First-principles data

At the DFT-r2SCAN level, an O atom (bonded to 3 Ga; 3.82 Å from the defect) at an O vacancy (charge 0; the missing O was bonded to 3 Ga; nearest metals Ga at 1.6 Å, Ga at 1.6 Å, Ga at 2.7 Å, Ga at 3.1 Å and Ga at 3.6 Å) in glassy Ga2O3 (remark: not checked against measurements; a learned potential made the glass; with the core hole its sign may differ) shows an initial-state O 1s core-level binding energy shift relative to the O average in the defect-free film of 0.84 eV and an O 1s binding energy shift in the initial-state approximation, relative to the same atom without the defect of -0.02 eV. According to DFT-r2SCAN, an O atom (bonded to 3 In and 1 Zn; 2.94 Å from the defect) at an O vacancy holding two H (charge 0; as two H on metals; the missing O was bonded to 2 In and 2 Zn; nearest metals Zn at 1.9 Å, In at 2.2 Å, In at 2.5 Å, Zn at 2.7 Å and Zn at 3.6 Å) in amorphous In-Zn-O with In:Zn = 1:5 (remark: not checked against measurements; a learned potential made the glass; with the core hole its sign may differ) has an initial-state O 1s core-level binding energy shift relative to the O average in the defect-free film of 0.41 eV and an O 1s binding energy shift in the initial-state approximation, relative to the same atom without the defect of 0.08 eV. At the DFT-r2SCAN level, an O atom (neighbours Zn at 1.88 Å (which has 3 O), Zn at 1.99 Å (4 O), In at 2.25 Å (6 O), In at 2.53 Å (5 O); 2.4 Å from the defect) at an O vacancy (charge +2; the missing O was bonded to 1 Ga and 3 Zn; nearest metals Zn at 2.1 Å, Zn at 2.3 Å, Ga at 2.9 Å, Zn at 2.9 Å and Zn at 3.4 Å) in amorphous mixed oxide of indium, gallium and zinc in the atomic proportions 1:1:2 (remark: not checked against measurements; a learned potential made the glass; without the cell's charged background, about 0.2 eV higher per unit of positive charge; with the core hole its sign may differ) shows an initial-state O 1s core-level binding energy shift relative to the O average in the defect-free film of 0.69 eV and an O 1s binding energy shift in the initial-state approximation, relative to the same atom without the defect of 0.69 eV. At the DFT-r2SCAN level, an O atom (bonded to 1 Ga and 2 Zn; 3.75 Å from the defect) at an O vacancy holding one H (charge +1; as H on metal; the missing O was bonded to 1 Ga and 2 Zn; nearest metals Ga at 1.8 Å, Zn at 1.9 Å, Zn at 2.6 Å, Zn at 3.4 Å and Ga at 3.4 Å) in amorphous Ga-Zn-O with Ga:Zn = 1:2 (remark: not checked against measurements; a learned potential made the glass; without the cell's charged background, about 0.2 eV higher per unit of positive charge; with the core hole its sign may differ) shows an initial-state O 1s core-level binding energy shift relative to the O average in the defect-free film of -0.40 eV and an O 1s binding energy shift in the initial-state approximation, relative to the same atom without the defect of 0.05 eV. At the DFT-r2SCAN level, an O atom (bonded to 2 In, 1 Ga and 1 Zn; 3.52 Å from the defect) at an O vacancy with one H 2.6 Å away (charge -1; as H on metal; the missing O was bonded to 3 In and 1 Zn; the metals nearest to the vacant site are Ga at 1.7 Å, In at 1.7 Å, In at 2.5 Å, In at 2.9 Å and Zn at 3.2 Å) in amorphous mixed oxide of indium, gallium and zinc in the atomic proportions 4:1:1 (remark: not checked against measurements; a learned potential made the glass; metals trap two of the electrons, and in HSE06 such forms are almost never as stable as charge +1; without the cell's charged background, about 0.2 eV higher per unit of positive charge; with the core hole its sign may differ) shows an initial-state O 1s core-level binding energy shift relative to the O average in the defect-free film of -0.08 eV and an O 1s binding energy shift in the initial-state approximation, relative to the same atom without the defect of 0.18 eV. At the DFT-r2SCAN level, an O atom (bonded to 3 Ga; 3.93 Å from the defect) at an O vacancy (charge +2; the missing O was bonded to 3 Ga; nearest metals Ga at 2.1 Å, Ga at 2.1 Å, Ga at 2.6 Å, Ga at 2.8 Å and Zn at 2.9 Å) in amorphous Ga-Zn-O with Ga:Zn = 2:1 (remark: not checked against measurements; a learned potential made the glass; without the cell's charged background, about 0.2 eV higher per unit of positive charge; with the core hole its sign may differ) shows an initial-state O 1s core-level binding energy shift relative to the O average in the defect-free film of 1.03 eV and an O 1s binding energy shift in the initial-state approximation, relative to the same atom without the defect of 0.69 eV. At the DFT-r2SCAN level, an O atom (bonded to 1 In, 1 Ga and 1 Zn; to 1 In, 1 Ga and 2 Zn without the defect; 3.99 Å from the defect) at an O vacancy (charge +2; the missing O was bonded to 2 Ga and 1 Zn; nearest metals Zn at 2.0 Å, Ga at 2.3 Å, Ga at 2.6 Å, In at 3.0 Å and Ga at 3.7 Å) in amorphous In-Ga-Zn oxide (In:Ga:Zn = 1:4:1) (remark: not checked against measurements; a learned potential made the glass; includes a lasting rearrangement of the glass; without the cell's charged background, about 0.2 eV higher per unit of positive charge; with the core hole its sign may differ) shows an initial-state O 1s core-level binding energy shift relative to the O average in the defect-free film of -0.17 eV and an O 1s binding energy shift in the initial-state approximation, relative to the same atom without the defect of -0.26 eV. According to DFT-r2SCAN, an O atom (bonded to 4 In; 3.45 Å from the defect) at interstitial H (charge -1; as a hydroxyl; nearest metals In at 2.2 Å, In at 2.5 Å, Zn at 2.5 Å, In at 2.9 Å and Zn at 3.2 Å) in amorphous In-Zn-O with In:Zn = 2:1 (remark: not checked against measurements; a learned potential made the glass; it may ionize in a larger cell; metals trap two of the electrons, and in HSE06 such forms are almost never as stable as charge +1; without the cell's charged background, about 0.2 eV higher per unit of positive charge; with the core hole its sign may differ) has an initial-state O 1s core-level binding energy shift relative to the O average in the defect-free film of -0.38 eV and an O 1s binding energy shift in the initial-state approximation, relative to the same atom without the defect of -0.01 eV. At the DFT-r2SCAN level, an O atom (bonded to 2 In, 1 Ga and 1 Zn; 3.94 Å from the defect) at interstitial H (charge -1; as H on metal; nearest metals In at 1.8 Å, Zn at 1.9 Å, Ga at 2.7 Å, Zn at 2.8 Å and In at 3.6 Å) in amorphous mixed oxide of indium, gallium and zinc in the atomic proportions 2:1:2 (remark: not checked against measurements; a learned potential made the glass; usually not the lowest form at this charge; includes a lasting rearrangement of the glass; without the cell's charged background, about 0.2 eV higher per unit of positive charge; with the core hole its sign may differ) shows an initial-state O 1s core-level binding energy shift relative to the O average in the defect-free film of 0.50 eV and an O 1s binding energy shift in the initial-state approximation, relative to the same atom without the defect of 0.01 eV. According to DFT-r2SCAN, an O atom (bonded to 2 Ga and 1 Zn; 3.78 Å from the defect) at interstitial H (charge -1; as H on metal; nearest metals Ga at 1.6 Å, Zn at 2.3 Å, Zn at 2.4 Å, Ga at 2.7 Å and Zn at 3.1 Å) in amorphous mixed oxide of indium, gallium and zinc in the atomic proportions 1:3:2 (remark: not checked against measurements; a learned potential made the glass; usually not the lowest form at this charge; without the cell's charged background, about 0.2 eV higher per unit of positive charge; with the core hole its sign may differ) has an initial-state O 1s core-level binding energy shift relative to the O average in the defect-free film of -0.01 eV and an O 1s binding energy shift in the initial-state approximation, relative to the same atom without the defect of 0.02 eV. According to DFT-r2SCAN, an O atom (bonded to 1 Ga and 3 Zn; 3.16 Å from the defect) at interstitial H (charge -1; as a hydroxyl; nearest metals Zn at 2.2 Å, Zn at 2.4 Å, Ga at 2.4 Å, Zn at 2.7 Å and Zn at 2.8 Å) in amorphous mixed oxide of indium, gallium and zinc in the atomic proportions 1:3:6 (remark: not checked against measurements; a learned potential made the glass; metals trap two of the electrons, and in HSE06 such forms are almost never as stable as charge +1; includes a lasting rearrangement of the glass; without the cell's charged background, about 0.2 eV higher per unit of positive charge; with the core hole its sign may differ) has an initial-state O 1s core-level binding energy shift relative to the O average in the defect-free film of 0.23 eV and an O 1s binding energy shift in the initial-state approximation, relative to the same atom without the defect of 0.13 eV. According to DFT-r2SCAN, an O atom (bonded to 2 In and 2 Ga; 3.00 Å from the defect) at interstitial H (charge -1; as a hydroxyl; nearest metals In at 2.4 Å, Ga at 2.6 Å, In at 2.8 Å, Ga at 3.1 Å and Ga at 3.3 Å) in amorphous In-Ga-O with In:Ga = 1:1 (remark: not checked against measurements; a learned potential made the glass; metals trap two of the electrons, and in HSE06 such forms are almost never as stable as charge +1; without the cell's charged background, about 0.2 eV higher per unit of positive charge; with the core hole its sign may differ) has an initial-state O 1s core-level binding energy shift relative to the O average in the defect-free film of -0.26 eV and an O 1s binding energy shift in the initial-state approximation, relative to the same atom without the defect of 0.13 eV.